When the etch step (*O)2SiF2 + NF3(g) → (*O)SiF3 + *ONF2 (NF3 breaking the Si-O back bond) on amorphous SiO₂ surface with 4.1 fluorine atoms per square nanometer (Si site with initial bond lengths Si-F 1.56, 1.58 Å and Si-O 1.60, 1.61 Å, breaking the 1.61 Å bond, 1.45 nm² cell) is calculated with HSE06-D3(BJ)//r²SCAN+rVV10 (remark: one edge is a state of the slab's back; one patch of a glass that a learned potential made; one site of one small amorphous model; the surface is metastable, as it has a lower form), the calculated E_gap (thin slab, incl. surface states, before reaction) is 7.63 eV, the highest occupied orbital energy of the initial slab on the absolute vacuum scale is -9.82 eV, the vacuum-aligned LUMO level of the starting slab is -2.19 eV and the calculated Eg of the thin slab with adsorbed products, surface states included is 7.20 eV.

When the etch step (*O)(*Si)(*SiCl)SiCl + HCl(g) → (*O)(*Si)SiCl2 + *SiHCl (HCl breaking the Si-Si dimer bond; O inserted in one of its back bonds) on silicon (100) surface in the 2×1 reconstruction with one chlorine atom at each end of every dimer (simulation box with 1.18 nm² in-plane area) is calculated with HSE06-D3(BJ)//r²SCAN+rVV10 (remark: its k-points omit Γ, so the gap may be too wide), the calculated E_gap (thin slab, incl. surface states, before reaction) is 2.16 eV, the highest occupied orbital energy of the initial slab on the absolute vacuum scale is -6.61 eV, the vacuum-aligned LUMO level of the starting slab is -4.45 eV, the calculated thin-slab E_gap incl. surface states after reaction and desorption of any volatile product is 2.16 eV, the highest occupied orbital energy ε_HOMO of the slab relative to E_vac (post-step, any volatile product removed) is -6.56 eV and the slab LUMO energy vs. vacuum after reaction, with any gas-phase product removed is -4.40 eV.

We ran HSE06-D3(BJ)//r²SCAN+rVV10 on the reaction N-H* + W(NtBu)2(NMe2)2 → N-W(NtBu)(NHtBu)(NMe2)2* (addition across a double bond) on β-Si3N4(0001) with 6.0 NH2 and 6.0 NH per nm² (1.50 nm² cell) and found that its calculated energy gap of the unreacted thin slab including surface states is 4.14 eV, its top of the slab's occupied states referenced to vacuum before the step is -4.86 eV, its E_LUMO − E_vac of the slab before reaction is -0.73 eV, its calculated thin-slab band gap including surface states at the transition state is 3.44 eV and its calculated thin-slab Eg including surface states in the adsorbed-product state is 3.26 eV.